Compound	Space group	Method	Lattice thermal conductivity in its best direction at 300 K by the Boltzmann equation in r2SCAN [W/(m K)]
Lu2SiO5	P21/c	r²SCAN	4.35